HSE12 predicts that the NaO2Cl(100) surface in C2/c, #15 (5.8 Å film) has a calculated minimum vertical band gap of 5.508 eV.

HISS gives K2SrCd2O4 in C2/m, #12 a calculated minimum vertical band gap of 3.391 eV.